Simulation summary

With rVV10, we obtain for the TiTaSn(001) surface [I4/mmm] (thickness t = 21.9 Å) a WF of 4.26 eV.

With v2-sregTM, we obtain for the Co2NiAl5(100) surface [I4mm] (thickness t = 4.0 Å) a WF of 4.56 eV.

With DFT-LDA, we obtain for the MgLaNi2P2(11-20) surface [P-3m1] (thickness t = 5.9 Å) a WF of 3.96 eV.

With r²SCAN, we obtain for the CoPdAu2Sn4(010) surface [C2/m] (thickness t = 4.1 Å) a WF of 4.58 eV.

Calculations on a neutral vacant Sn site (VSn) in a sheet of InSnSe3 (supercell of 30 atoms) with DFT-LDA yield a WF of 5.94 eV.

Calculations on an atomically thin sheet of CoC4N2H8O4 [C2/m] (1-layer-thick film) with SOGGA yield a WF of 4.23 eV.

Calculations on the (100) surface of Ti3B4 [Immm] (6.0 Å film) with MS-PBEl yield a WF of 3.88 eV.

Calculations on a (110)-oriented slab of Ba2SrZn (approximately 8 Å thick, with Ca on the outermost Ba sites) with vdW-DF2 yield a WF of 2.98 eV.